DFT results

We ran DFT-r2SCAN on trigonal ordered Hg₀.₂₅Cd₀.₇₅S₀.₅Se₀.₅ [P3m1, #156] (+2% equibiaxial strain in (0001), other strain components zero) and found that its E(ε) − E(0) is 7.433 meV/atom and its mean in-plane stress σ_∥ (positive = tensile) is 2.304 GPa.